[r2SCAN] an extra He atom in amorphous Ti35Si22N43, in one cell, at the highest saddle of the easiest endless path, with nearby atoms N 1.99, Ti 1.99, N 2.03, Ti 2.30, Ti 2.43 Å away (remark: a learned potential made the glass): magnitude of the imaginary mode of He in a rigid host, lowest of three modes = 231 cm-1, vibrational wavenumber of He in the frozen host (intermediate of three modes) = 447 cm-1, wavenumber of the highest of three localised helium modes in a rigid host = 887 cm-1